| Compound | Functional | Remark | Result |
|---|---|---|---|
| isolated Mo adatom on Al(111) under 1.5% biaxial tensile strain | PBEsol | not checked against measurements; functionals disagree on its spin | hopping diffusion barrier in the easiest direction 0.486 eV; barrier for exchange with a surface atom 0.126 eV |
| one adsorbed Ni atom on an Ir(100) substrate | RPBE | the same calculation in r2SCAN+rVV10 missed its lab check on barriers; functionals disagree on its spin | hopping diffusion barrier in the easiest direction 0.781 eV; barrier for exchange with a surface atom 1.173 eV |
| single Co adatom on Cu(111) with Mg in a quarter of its top layer | r2SCAN+rVV10 | not checked against measurements; the added element's arrangement is assumed | hopping diffusion barrier in the easiest direction 0.703 eV |
| isolated Mn adatom on Mo(110) under 1.5% biaxial tensile strain | RPBE | not checked against measurements | hopping diffusion barrier in the easiest direction 0.255 eV |
| a single Ti adatom on Ta(110) under 1.5% of biaxial tension | RPBE | not checked against measurements; functionals disagree on its spin | hopping diffusion barrier in the easiest direction 0.287 eV |
| isolated Pt adatom on Au(111) under 1.5% biaxial tensile strain | r2SCAN+rVV10 | not checked against measurements | hopping diffusion barrier in the easiest direction 0.201 eV |
| individual Cr atom on an uncovered RuAl(110) substrate | r2SCAN+rVV10 | this method missed its lab check on barriers; the program warned about an electronic state; the slab's magnetism may be an artefact | hopping diffusion barrier in the easiest direction 0.613 eV |
| isolated Ru adatom on Ag(111) under 1.5% biaxial tensile strain | RPBE | not checked against measurements | hopping diffusion barrier in the easiest direction 0.019 eV |
| individual Fe atom on an uncovered AlN(10-10) substrate | PBEsol | the same calculation in r2SCAN+rVV10 missed its lab check on barriers | hopping diffusion barrier in the easiest direction 0.379 eV; hopping diffusion barrier in the second easiest direction 1.472 eV |
| a single Zr adatom on TiN(111), with a full layer of O in the places of the next N | r2SCAN+rVV10 | this method missed its lab check on barriers; an idealized termination | hopping diffusion barrier in the easiest direction 1.156 eV |
| individual Al atom on an uncovered InAs(110) substrate | PBEsol | the same calculation in r2SCAN+rVV10 missed its lab check on barriers; the adatom is metastable, as it's lower once it enters or rearranges the surface | hopping diffusion barrier in the easiest direction 0.534 eV; hopping diffusion barrier in the second easiest direction 0.886 eV |
| individual Ta atom on an uncovered TiC(100) substrate | RPBE | the same calculation in r2SCAN+rVV10 missed its lab check on barriers | hopping diffusion barrier in the easiest direction 1.095 eV |